First-principles data

According to DFT (r2SCAN), Hf5O9S (P21/c) (face: (5 1 1)) has a contribution of {511} to the surface area of the equilibrium crystal shape (ECS) of 24 %.